## CH3CH(CH3)OH(ads) → CH3CH(CH3)O(ads) + H(ads) on Rh(111) at a CH2CHCH2 precoverage of 3.0 nm⁻², slab area 1.01 × 10⁻¹⁴ cm² per cell
harmonic transition-state theory on rev-vdW-DF2 results
remark: this method missed its lab check on clean surfaces' barriers; any barrier to entering the layer is left out; may be too fast, as any rise to the separated fragments isn't counted
log10 of the probability of reaction per impinging gas molecule at 300 °C, provided the layer does not block it: -3.4

## reaction Ru(EtCp)(dmpd)* → Ru(cyclo[C(CH2CH3)CCHCHCH])(dmpd)* + H* on Ru(10-15) precovered with 1.2 dmpd per nm², 1.69 nm² cell, dmpd: 2,4-dimethylpentadienyl
harmonic transition-state theory on RPBE//rev-vdW-DF2 results
remark: may be too fast, as any rise to the separated fragments isn't counted
log10 of the probability of reaction per impinging gas molecule at 300 °C, provided the layer does not block it: -24.2

## reaction MoCp2Cl2* → Mo(cyclo[CCHCHCHCH])CpCl2* + H* on Mo(110) precovered with 11.4 O per nm², slab area 1.75 × 10⁻¹⁴ cm² per cell
harmonic transition-state theory on RPBE//rev-vdW-DF2 results
remark: the layer has a lower arrangement that the search missed; the layer rearranges into a higher form than its reference, and a lower one may exist; any barrier to entering the layer is left out; may be too fast, as any rise to the separated fragments isn't counted
log10 of the probability of reaction per impinging gas molecule at 300 °C, provided the layer does not block it: -13.8

## the reaction O2* → 2 O* on Ir(211) precovered with 1.6 (MeCp) per nm², 1.82 nm² cell
harmonic transition-state theory on rev-vdW-DF2 results
remark: this method missed its lab check on clean surfaces' barriers; any barrier to entering the layer is left out; no saddle was found on the path
log10 of the probability of reaction per impinging gas molecule at 300 °C, provided the layer does not block it: 0.0

## the reaction Al(EtCp)(CH3)2* → Al(EtCp)(CH3)* + CH3* on Al/Ru-terminated RuAl(110)
harmonic transition-state theory on RPBE//rev-vdW-DF2 results
log10 of the reaction probability per gas-surface collision at 300 °C: -1.8